## vacancy-compensated Na-doped Pca2₁ Hf0.5Zr0.5O2, Na on 6.25% of cation sites and vacancies on 4.69% of O sites, stress-free, one quasi-random Hf15Zr15Na2O61 cell
r2SCAN+rVV10 results
remark: not checked against measurements
unit-cell dimension a: 5.220 angstrom
lattice parameter b: 5.052 angstrom
cell parameter c: 5.102 angstrom

## amorphous multicomponent oxide with In, Ga and Zn cations in a mole ratio of 10:1:1, In atom (bonded to 5 O; to 6 O without the defect; 2.77 Å from the defect) at an O vacancy (charge +2; the missing O was bonded to 3 In and 1 Ga; nearest metals Ga at 2.2 Å, In at 2.3 Å, In at 2.8 Å and Ga at 3.9 Å)
r2SCAN results
remark: such values missed their lab check, which had only other elements; a learned potential made the glass; includes a lasting rearrangement of the glass
C_Q(¹¹⁵In): -273 MHz
asymmetry parameter η of the electric field gradient tensor: 0.65

## MgO, sodium–sodium defect pair (NaMg–NaMg), charge 0, spin 1, about D2h symmetry, nucleus: O with 5 Mg at 2.04 to 2.12 Å and 1 Na at 2.19 Å, 3.15 Å from the atom with the most spin, mean of 4 alike
DD-PBE0 on HSE06 geometries results
remark: HSE06, which gave the structure, may spread the hole too far
¹⁷O Fermi contact term: -1.35 MHz
¹⁷O anisotropic HFCC A_aniso (A∥ = A_iso + 2A_aniso): -1.68 MHz
nuclear quadrupole coupling constant of ¹⁷O: 0.99 MHz
spin density integrated over the atom's Voronoi cell: 0.024 electrons

## bare a-Al2O3, C atom (bonded to 3 H and Al, and to Al of the surface) of intact adsorbed AlMe3, coverage 0.90 per nm²
r2SCAN on r2SCAN+rVV10 geometries results
remark: one small patch, and a learned potential made the glass; at best metastable, as a reacted form is lower
ground-state partial charge on C from Bader analysis: -0.87 e
Bader charge on C in the core-hole state, including the charge of the hole: -1.43 e
number of electrons gained by the adsorbate on core-hole formation from Bader analysis, which overestimates the charge transfer: 0.13

## CdTe (F-43m) with Cl on 6.25% of the Te sites (9.0×10²⁰ cm⁻³), periodic array of neutral dopants, at the undoped r2SCAN+rVV10 lattice, no spin-orbit coupling
LAK on r2SCAN geometries results
remark: not checked against measurements; the Fermi level is uncertain; the sampled k-points may miss some valleys
εF − εc: 1.043 eV

## Co (P63/mmc), He migration by the interstitial mechanism, ferromagnetic
PBEsol on rescaled RPBE geometries results
remark: not checked against measurements
diffusion barrier along [001] without ZPE correction: 0.06 eV
migration barrier for diffusion along [001] (with zero-point energy from RPBE): 0.01 eV

## a-Si2N2O (1.7 NH2 nm⁻², 3.4 OH nm⁻², 3.4 NH nm⁻²), etch step (*NH)(*O)SiF2 + HCl(g) → (*NH)SiClF2 + *OH (HCl breaking the Si-O back bond; once the site has reacted with 1 HF), at the Si that starts bonded to F at 1.58, F at 1.60, O at 1.62 and N at 1.68 Å, whose 1.62 Å bond breaks, 1.18 nm² cell
r2SCAN+rVV10 results
remark: not checked against measurements; its edge-sharing tetrahedra may be unusually reactive; one patch of a glass that a learned potential made; one site of one small amorphous model; the surface is metastable, as it has a lower form
E(product) − E(separated reactants): 0.11 eV

## the reaction Ir(cod)Cp(g) + 23/5 N2H4(g) → Ir(s) + 46/5 HCN(g) + 11/2 H2(g) + 19/5 CH4(g), cod: 1,5-cyclooctadiene
optB88-vdW//rev-vdW-DF2 results
remark: this method missed its lab check, putting depositions too far uphill
electronic energy of reaction: 5.50 eV
reaction free energy at 200 °C with each gas at 1 bar: -5.98 eV
reaction free energy at 300 °C with each gas at 1 bar: -7.92 eV
reaction free energy at 400 °C with each gas at 1 bar: -9.87 eV